Task: estimate the DFT-r2SCAN result for SrAgGa6 [P4/mmm].
Answer: magnetic moment per atom 0.0 μB per atom

Task: estimate the r2SCAN+rVV10 result for Cs₂Ba₃Au₁₈ [R3̄m].
Answer: magnetic moment per atom 0.0 μB per atom

Q: What does r2SCAN+rVV10 give for RaTiN₂ [P4/nmm]?
A: The magnetic moment per atom is 0.0 μB per atom.

Q: What does r2SCAN+rVV10 give for InSeF [C2/m]?
A: The magnetic moment per atom is 0.0 μB per atom.

Q: What does r2SCAN+rVV10 give for Li₂Mg₅In₂O₉ [C2/m]?
A: The magnetic moment per atom is 0.0 μB per atom.

Task: estimate the DFT-HSE06 result for Ba₂SnTe₃ [P2₁/c].
Answer: magnetic moment per atom 0.0 μB per atom

Task: estimate the DFT-r2SCAN result for Co₈Al₇ [P4/m].
Answer: magnetic moment per atom 0.2 μB per atom

Task: estimate the DFT-r2SCAN result for Tc3C2 [P63/mmc].
Answer: magnetic moment per atom 0.0 μB per atom

Q: What does DFT-r2SCAN give for Ni24Zn8N7 [Pm-3m] (remark: the magnetic order is undecided)?
A: The magnetic moment per atom is 0.1 μB per atom.

Task: estimate the DFT-r2SCAN result for NbSb₂ [C2/m].
Answer: magnetic moment per atom 0.0 μB per atom

Task: estimate the DFT-r2SCAN result for VFe₃B₄ [P2₁/m].
Answer: magnetic moment per atom 0.0 μB per atom

Task: estimate the DFT-r2SCAN result for Mg₂VB₅ [R3̄m].
Answer: magnetic moment per atom 0.0 μB per atom

Q: What does DFT-r2SCAN give for Mo₄Zn₃Al₈Si [P4/mmm]?
A: The magnetic moment per atom is 0.0 μB per atom.

Q: What does DFT-PBEsol give for Nb₂VC₃ [P4/nmm]?
A: The magnetic moment per atom is 0.0 μB per atom.

Task: estimate the r2SCAN+rVV10 result for Ti₂Si₃Se [Cmcm].
Answer: magnetic moment per atom 0.0 μB per atom

Q: What does DFT-PBEsol give for K₂Na₇Ti₃AlAs₈ [C2]?
A: The magnetic moment per atom is 0.0 μB per atom.

Task: estimate the DFT-r2SCAN result for ScNiSi₂ [Cmcm].
Answer: magnetic moment per atom 0.0 μB per atom

Q: What does r2SCANh give for NdSmO2Br2 [Pmma] (remark: 4f moments left out)?
A: The magnetic moment per atom is 0.0 μB per atom.

Q: What does r2SCAN+U give for FeTi₁₆V₇O₄₀ [P1̄] (remark: the magnetic order is undecided)?
A: The magnetic moment per atom is 0.0 μB per atom.

Q: What does r2SCAN+rVV10 give for CaMgP₈ [P1̄]?
A: The magnetic moment per atom is 0.0 μB per atom.

Q: What does DFT-r2SCAN give for HfMnHg [P4/nmm]?
A: The magnetic moment per atom is 0.0 μB per atom.

Task: estimate the r2SCAN+rVV10 result for CsBH₄ [F4̄3m].
Answer: magnetic moment per atom 0.0 μB per atom

Task: estimate the DFT-r2SCAN result for Al₈NbMo₃N₁₆H₈ [P3̄m1].
Answer: magnetic moment per atom 0.0 μB per atom

Q: What does DFT-r2SCAN give for Bi₁₂CdO₂₀ [I23]?
A: The magnetic moment per atom is 0.0 μB per atom.

Q: What does DFT-r2SCAN give for MnFeGa₂ [P4/mmm]?
A: The magnetic moment per atom is 0.0 μB per atom.

Q: What does DFT-r2SCAN give for KIn₃Ta₃WO₁₂ [R3̄m]?
A: The magnetic moment per atom is 0.0 μB per atom.

Task: estimate the optB86b-vdW result for ZrSe₂ [P3̄c1].
Answer: magnetic moment per atom 0.0 μB per atom

Task: estimate the DFT-r2SCAN result for MgSO₃ [R3̄].
Answer: magnetic moment per atom 0.0 μB per atom

Q: What does DFT-r2SCAN give for RhSiSe [P2₁/c]?
A: The magnetic moment per atom is 0.0 μB per atom.

Q: What does DFT-r2SCAN give for RbSc3Ta2Te2O16 [P2/c]?
A: The magnetic moment per atom is 0.0 μB per atom.

Task: estimate the r2SCAN+rVV10 result for BiV₃O₉ [C222₁].
Answer: magnetic moment per atom 0.0 μB per atom

Task: estimate the DFT-r2SCAN result for HfPt₅Al₂ [I4/mmm].
Answer: magnetic moment per atom 0.0 μB per atom